Simulation summary

SiSbSe$_{3}$ (space group R$\bar{3}$) | r²SCAN+D3(BJ) | harmonic mean of the directional hole effective masses 0.582 m_0
hafnium disulfide (space group R$\bar{3}$m) | r²SCAN+rVV10 | harmonic mean of the directional hole effective masses 0.764 m_0
Sr$_{4}$Ta$_{3}$NbO$_{14}$ (space group Amm2) | GGA-PBEsol (remark: doubtful) | harmonic mean of the directional hole effective masses 1.976 m_0
Cs$_{2}$Rb$_{2}$Ag$_{3}$AuS$_{2}$Se$_{2}$ (space group P1) | GGA-PBEsol (remark: doubtful: it relaxed to a cell whose proportions differ from the given one's by over 8%) | harmonic mean of the directional hole effective masses 0.521 m_0 | excess enthalpy over a mechanical mixture of Amm2 CsRbAg$_{2}$SSe and Amm2 CsRbAu$_{2}$SSe -4.037 meV/atom
Zn$_{12}$Sb$_{5}$As$_{3}$O$_{24}$ (space group P1) | optB86b-vdW | harmonic mean of the directional hole effective masses 2.949 m_0
LaSO (space group Cmce) | r²SCAN (remark: doubtful) | harmonic mean of the directional hole effective masses 0.907 m_0
MoWOsTe$_{4}$ (space group P$\bar{1}$) | mBEEF | harmonic mean of the directional hole effective masses 0.518 m_0
Ac4Ag4O4SeS3 (space group I4mm) | TASK | harmonic mean of the directional hole effective masses 0.669 m_0
BaSr5S3I6 (space group Cm) | r²SCAN+D3(BJ) | harmonic mean of the directional hole effective masses 0.872 m_0 | excess enthalpy over a mechanical mixture of R$\bar{3}$m Sr$_{2}$SI$_{2}$ and R$\bar{3}$m Ba$_{2}$SI$_{2}$ 4.011 meV/atom
InGa4P5 (space group I-4m2) | GGA-PBEsol | harmonic mean of the directional hole effective masses 0.203 m_0 | G$_{H}$ 47.61 GPa | E$_{VRH}$ 119.4 GPa | elastic stiffness coefficient c$_{11}$ 152.5 GPa | elastic stiffness coefficient c$_{12}$ 29.81 GPa
RbLiBr2 (space group Immm) | GGA-PBEsol (remark: doubtful) | harmonic mean of the directional hole effective masses 1.095 m_0 | polycrystalline transverse sound velocity 1.237 km/s | θ$_{D}$ from the mean sound velocity 132.5 K
Cs5HBr4 (space group I4/mmm) | mBEEF | harmonic mean of the directional hole effective masses 2.385 m_0
NaSr$_{3}$PbB$_{3}$N$_{6}$ (space group R$\bar{3}$m) | r²SCAN | harmonic mean of the directional hole effective masses 0.756 m_0 | G$_{H}$ 42.79 GPa | E$_{VRH}$ 108.9 GPa | Poisson's ratio (Voigt–Reuss–Hill average) 0.272 | longitudinal sound velocity v$_{l}$ (polycrystalline) 5.388 km/s | polycrystalline transverse sound velocity 3.013 km/s
LiHfZrN$_{3}$ (space group C2/m) | GGA-PBEsol (remark: doubtful: it relaxed to a cell whose proportions differ from the given one's by over 8%) | harmonic mean of the directional hole effective masses 0.755 m_0 | excess enthalpy over a mechanical mixture of P$\bar{3}$m1 LiHf$_{2}$N$_{3}$ and P$\bar{3}$m1 LiZr$_{2}$N$_{3}$ 0.557 meV/atom
SrPtWO6 (space group P312) | GGA-PBEsol | harmonic mean of the directional hole effective masses 1.571 m_0 | G$_{H}$ 38.72 GPa | E$_{VRH}$ 102.9 GPa | elastic stiffness coefficient c$_{11}$ 194.8 GPa | elastic stiffness coefficient c$_{12}$ 108.4 GPa
Rb$_{2}$CdSn (space group Cmcm) | r²SCAN | harmonic mean of the directional hole effective masses 0.950 m_0
Rb$_{2}$TeBr$_{4}$I$_{2}$ (space group I4/m) | LAK | harmonic mean of the directional hole effective masses 1.065 m_0
NaMg2AlSe4 (space group I-42m) | HSE (remark: doubtful) | harmonic mean of the directional hole effective masses 1.559 m_0
YZnPS (space group R$\bar{3}$m), two-dimensional structure, N = 2 layers | rVV10 | harmonic mean of the directional hole effective masses 0.220 m_0
PbCdBr$_{2}$I$_{2}$ (space group C2/m) | PBEsol+D3(BJ) | harmonic mean of the directional hole effective masses 0.822 m_0
Zn$_{2}$HfSiO$_{6}$ (space group R3) | r²SCAN (remark: doubtful: two programs disagree under PBEsol) | harmonic mean of the directional hole effective masses 2.914 m_0
HfSHBr (space group R3m), two-dimensional structure, N = 2 layers | rev-vdW-DF2 | harmonic mean of the directional hole effective masses 0.597 m_0
Pb2GeTe2Se (space group C2/c) | r²SCAN (remark: doubtful) | harmonic mean of the directional hole effective masses 0.098 m_0
Al6PAs5 (space group R3) | r²SCAN | harmonic mean of the directional hole effective masses 0.358 m_0